Simulation summary

r2SCAN ΔSCF run on amorphous indium gallium oxide with an atomic In:Ga ratio of 2:1, Ga atom (neighbours O at 1.82, 1.86 and 1.90 Å; H at 1.53 Å; nearest metal In at 3.00 Å; 1.53 Å from the defect) at an O vacancy holding one H (charge -1; as H on metal; the missing O was bonded to 2 In and 2 Ga; nearest metals In at 1.6 Å, In at 2.0 Å, Ga at 2.2 Å, Ga at 3.0 Å and Ga at 3.3 Å) (remark: not checked against measurements; a learned potential made the glass; it may ionize in a larger cell; metals trap two of the electrons, and in HSE06 such forms are almost never as stable as charge +1; includes a lasting rearrangement of the glass; without the cell's charged background, about 0.2 eV higher per unit of positive charge) finished: core-level Ga 2p binding-energy shift (relative to its element's mean in the defect-free film) = -0.56 eV
LAK ΔSCF on r2SCAN geometries run on monoclinic HfO2(010) between W(110) electrodes, Hf atom (bonded to 5 O at 2.08 to 2.18 Å and 1 W at 3.15 Å; 4.3 Å from the defect's centre; 3.0 Å into the monoclinic HfO2(010) from the electrode's outer plane) at N on O's site (1.5 Å outside the electrode's outer plane) in a stack (remark: atoms' shifts narrowly missed their lab check; one small model of the interface; atoms move off their sites; a final state screened by an electron from the metal, up to 1 eV under the poorly screened one; the oxide's binding energies are probably too high) finished: difference of the Hf 4f binding energy from that of gaseous HfF4 (the solid's counted from the Fermi level, and the gas's from the vacuum level) = -8.83 eV
DD-PBE0 run on an O vacancy in amorphous InGaZnO4 of low density (5.24 g/cm³), Fermi level at the conduction band minimum, against ½O2 (remark: a learned potential made the glass; not checked against measurements) finished: standard deviation over sites of the formation energy (charge +2) = 0.74 eV
r2SCAN+rVV10//rev-vdW-DF2 run on the reaction Al(CH3CH(CH2)CH3)3Cl* + Cu* → Al(CH3CH(CH2)CH3)2Cl* + Cu(CH3CH(CH2)CH3)* on Al/Cu-terminated θ-CuAl2(101) (remark: this method puts whole depositions too far uphill; a bond is so stretched that an adsorbate may be little more than its pieces) finished: reaction energy (each species adsorbed separately) = -0.84 eV
r2SCAN on HSE06 geometries run on gallium nitride, Li on the Ga site paired with Zn on the Ga site, charge -1, spin 1, about Cs symmetry, nucleus: Zn with 4 N at 2.00 to 2.03 Å, part of the defect, 3.29 Å from the atom with the most spin finished: quadrupole coupling eQVzz/h of ⁶⁷Zn = 13.4 MHz, net spin on the atom (in its Voronoi cell) = 0.027 electrons
HSE06 run on cubic boron nitride (#216), Be on the B site paired with Be on the B site, charge -1, spin 1/2, about C2v symmetry, nucleus: B with 4 N at 1.53 to 1.57 Å, 2.95 Å from the atom with the most spin, mean of 4 alike (remark: in a test radical the isotropic part was over 25% off the all-electron value) finished: principal ¹¹B hyperfine value (smallest in size) = -4.22 MHz, principal ¹¹B hyperfine value (middle in size) = -5.52 MHz, principal ¹¹B hyperfine value (largest in size) = -6.40 MHz, core-polarization part of the isotropic ¹¹B hyperfine coupling = 0.52 MHz
PBEsol on HSE06 geometries run on gallium phosphide, Mg on the Ga site paired with the P vacancy, charge -3, spin 1/2, about Cs symmetry, nucleus: Ga with 3 P at 2.42 to 2.51 Å and 1 Mg at 2.95 Å, with the most spin, mean of 2 alike (remark: the isotropic part lacks core polarization) finished: isotropic ⁶⁹Ga hyperfine coupling a = 1614 MHz, axial ⁶⁹Ga hyperfine coupling b (A∥ = a + 2b) = 24.6 MHz
transition-state theory on rev-vdW-DF2//r2SCAN+rVV10 run on clean AlN(10-10) surface, etch step CCl4(g) → CCl3 (on 2 Al) + Cl (on 1 Al), where the CCl3 is held only through its Cl, with no bond from its C to the surface (CCl4 breaking its C-Cl bond), periodic slab with a lateral area of 0.93 nm² (remark: not checked against measurements) finished: log10 of the rate constant of crossing the barrier in s⁻¹ (from the adsorbed state, 25 °C) = 9.0, log10 of the rate constant of crossing the barrier in s⁻¹ (from the adsorbed state, 250 °C) = 10.7, log10 of the rate constant of crossing the barrier in s⁻¹ (from the adsorbed state, 600 °C) = 11.6
r2SCAN molecular dynamics run on initially bare Al(111), then modified (added H: 14.5 per nm²), recoil ejection of AlH from the surface, kick along the outward normal to the group AlH as a whole, which has 3 Al-H bonds to the surface and whose Al lies 1.58 Å below the highest atom, 0.83 nm² cell at 0 K, one trajectory after a recoil of 4.146 eV, the departing fragment being the kicked atoms with any ligands that hung on them, less any that have broken away finished: magnetic moment within the departing fragment's atomic spheres (at 9.99 fs) = 0.00 μB, magnetic moment within the departing fragment's atomic spheres (at 22.38 fs) = 0.00 μB, magnetic moment within the departing fragment's atomic spheres (at 36.94 fs) = 0.00 μB, magnetic moment within the departing fragment's atomic spheres (at 52.04 fs) = 0.00 μB, magnetic moment within the departing fragment's atomic spheres (at 69.55 fs) = 0.00 μB, magnetic moment within the departing fragment's atomic spheres (at 92.38 fs) = 0.15 μB
RPBE//rev-vdW-DF2 run on Ru(chd) adsorbed on Ru(10-15) precovered with 11.8 O per nm², 1.35 nm² cell, chd: 1,3-cyclohexadiene (remark: the same calculation in rev-vdW-DF2 missed its lab check on clean surfaces; the layer rearranges into a higher form than its reference, and a lower one may exist; the search may have missed a lower arrangement of the layer) finished: formation energy (against Ru(s), CH4(g) and H2(g)) = 7.77 eV
RPBE run on Ta diffusion along the Σ5(310)[001] symmetric tilt GB in bcc Mo (remark: the same calculation in r2SCAN missed its lab check; may depend on the cell's width) finished: activation energy including any defect formation (along [001]) = 3.03 eV, activation energy in the easiest direction minus the bulk's = -0.99 eV, activation energy in the easiest direction minus the bulk's, plus the segregation energy = -0.96 eV
HSE06 run on interstitial-type H defect near the boundary of non-crystalline La2O3 on non-crystalline SiO2, 3.5 Å inside a-SiO2 from interface 2, coordinated by 1 O (q = +1) or 1 Si (q = -1) (remark: one site in one model; includes a wider rearrangement of the stack; its depth differs with its charge; this method missed its lab check; includes rebonding) finished: mass-weighted displacement ΔQ between the charge states (+1/-1) = 24.6 amu^½ Å